Calculated properties

RaHfN2 (space group P4/nmm) / r²SCAN / net spin moment 0.00 μB/atom
Ni9Co2O12 (space group C2/m) / r²SCAN+U / net spin moment 0.00 μB/atom